formula  space group  case  observed  theory  remark  result
ordered CuSiAs1.5P0.5  C2  -  -  G0W0@r2SCAN  -  τ_e at 2 eV (G₀W₀) 28.0 fs; electron IMFP at 2 eV (G0W0) 12.1 nm; electron IMFP at 5 eV (G0W0) 1.3 nm; τ_h at 2 eV (G₀W₀) 2.5 fs; G0W0 hole inelastic mean free path at 2 eV 0.6 nm
MgTiVO4  P4122  -  -  r2SCAN+U with independent particles and r2SCAN+U's gap, where absorption reaches 1 per μm  -  absorption onset (α = 1 μm⁻¹) 1.14 eV
Ca2AgO3  P-1  -  -  HSE06  -  net magnetic moment μ 0.00 μ_B/atom
Ca4CoHf6Ti5O27F  P1  -  -  HSE06  -  calculated electronic band gap 4.43 eV
BiCuSe2  R-3m  -  BiCuSe2 (phase not stated): formation enthalpy -105.9 kJ/mol (298 K, EMF)  r2SCANh  -  ΔE_f -0.23 eV atom⁻¹
AlSi2C2N  R3m  temperature: 300  -  r²SCAN  -  lattice thermal conductivity along [001] at 300 K obtained by solving the BTE with r2SCAN force constants 214.54 W/(m·K)
NaYAg3Sc3S8  R-3m  -  -  r²SCAN  -  ΔE_f -1.57 eV atom⁻¹
ordered Mg0.5Cd0.25Zn0.25Se  I-42m  -  -  HSE06  -  calculated smallest direct band-gap energy E_g,dir 2.72 eV
Ca2MgN2  P21/c  -  -  r²SCAN  -  κ_ph,a (300 K, r2SCAN BTE) 5.65 W/(m·K); κ_L along b at 300 K (r2SCAN, phonon BTE) 7.15 W/(m·K); lattice thermal conductivity along [001] at 300 K obtained by solving the BTE with r2SCAN force constants 7.58 W/(m·K); thermal-conductivity-weighted median phonon mean free path at 300 K from r2SCAN BTE calculations 56.8 nm; average LTC at 300 K excluding isotope scattering, from r2SCAN Boltzmann transport calculations 6.96 W/(m·K); four-phonon scattering rate of heat-carrying phonons normalized to their total rate at 300 K (Boltzmann equation, r2SCAN functional) 2.7 %
CuSiF6  P-1  temperature: 300  -  Boltzmann equation in the hybrid HSE06  -  mean phonon Γ/ω (HSE06, 300 K) 2.9 %; fractional contribution of the wave-like channel to κ_ph at T = 300 K (BTE, HSE06 force constants) 7.84 %
Sr3Ca2ZrIr  P4/nmm  wavelength: 633, thickness: 10  -  r²SCAN  -  mean absorption cross section per unit volume of a small sphere in water at wavelengths from 400 to 700 nm 43.5 μm² per μm³; mean absorption cross section per unit volume of a small sphere in water at wavelengths from 700 to 1350 nm 9.4 μm² per μm³; mean interband contribution to Im ε between 800 and 2500 nm 25.8
Fe2O3  C2/m  -  Fe2O3 (γ, spinel with vacant octahedral sites, Fd-3m): saturation moment per atom 0.495 μB (per Fe8/3O4 formula unit)  r2SCAN+U  -  net magnetic moment μ 0.00 μ_B/atom
Hg2SnS2Br2  P21/c  -  -  r2SCAN+rVV10 with independent particles and HSE06's gap, at 589 nm  -  refractive-index anisotropy Δn at 589 nm (when below the direct energy gap) 0.088; refractive index at 589 nm (for photon energies below the direct gap) 2.66
CaCu3O4  Pm-3n  -  -  Boltzmann equation in r2SCAN+U  without scattering by spins  lattice thermal conductivity anisotropy κ_max/κ_min at 300 K (r2SCAN+U, BTE) 1.00; r2SCAN+U BTE phonon thermal conductivity κ_ph in the direction of poorest heat conduction at 300 K 17.40 W/(m·K); average lattice thermal conductivity at 300 K (r2SCAN+U) 17.4 W/(m·K)
antiperovskite Mn4N  Pm-3m  -  -  r²SCAN  -  modulus of elasticity in shear 92 GPa; Young's modulus (Y) 224 GPa
Cd2GeSiAs4  I-4  -  -  G0W0@r2SCAN, with spin-orbit coupling where it matters, averaged at 300 K, over all directions  -  avg. m_h* at the G0W0 level 0.28 mₑ
MoSe2  P63mc  -  -  r2SCAN+rVV10  -  modulus of elasticity in shear 34 GPa; Young's modulus (Y) 83 GPa
CdAl2O4(110) slab  Pnma  -  -  r²SCAN  -  γ_surf 1.67 J/m2
Tl2ZnSiTe4(110) slab  I-42m  -  -  r²SCAN  may be polar  γ_surf 0.43 J/m2
Hf3O(21-31) slab  R-3c  -  -  r²SCAN  -  γ_surf 2.18 J/m2
NF3  P213  -  -  r2SCAN+rVV10  -  ΔE_f -0.56 eV atom⁻¹
CO2  Pa-3  (201) surface  -  r2SCAN+rVV10  -  γ_surf 0.15 J/m2
BiSbO3  P41  -  -  r²SCAN  -  mean atomic volume 16.1 A^3/atom
ZnGa2GeN4  I-4  -  -  HSE06 with spin-orbit coupling where it matters, over all directions  -  average electron effective mass 0.21 mₑ
HfTaAs2  P-6m2  -  -  r2SCAN+rVV10  the magnetic order is undecided  maximum local magnetic moment 0.21 μ_B; volume magnetization μ_0M 0.10 T; modulus of the electron spin polarization P(E_F) 53 %; energy of the lowest non-ferromagnetic order relative to the ferromagnetic state 0.0 meV per magnetic atom
RuAsTe  P21/c  -  -  r2SCAN+rVV10  -  net magnetic moment μ 0.00 μ_B/atom
Sc4O5  I4/m  spin-orbit: if heavy  -  linear response in r2SCAN  -  electron-phonon coupling strength 0.47
Li2WN2  P63/mmc  -  -  HSE06  -  calculated smallest direct band-gap energy E_g,dir 2.52 eV
Rb2BiSbF8  P21  -  -  r²SCAN  -  calculated electronic band gap 4.54 eV
Cs2SmReN4  Pmn21  -  -  r²SCAN  4f levels left out  calculated electronic band gap 2.43 eV
T′-La2CuO4  -  start: r²SCAN+U  -  spin-polarised G0W0@r2SCAN+U (with r2SCAN+U's spin-orbit coupling added)  -  energy of the lowest empty d state above the CBM (G0W0 on r2SCAN+U, with SOC) 0.00 eV
CaNi3CoO8  R-3m  -  -  r2SCAN+U  -  mean atomic volume 11.5 A^3/atom